Simulation summary

Se_P (next to 3 Pd) in hexagonal La2PtPdP2 (P-6m2) (substitution level 1/8) was studied in PET-OMat-S (machine-learned potential), where its energy of substitution equals -0.14 eV.

Pt_Ag (site 4 of 4) in monoclinic Ag4HgGe2S7 (Cc) (substitution level 1/8) was studied in DFT-PBEsol (remark: doubtful), where its energy of substitution equals 1.14 eV.

Pd substituting for Cu (site 1 of 2) in Cu3PSe4 (Pmn21) (1 in 12) was studied in DFT-r2SCAN, where its energy of substitution equals 0.62 eV.

Eu_Ba in cubic BaSi2 (P4332) (substitution level 1/8) was studied in DFT-r2SCAN, where its energy of substitution equals 0.00 eV.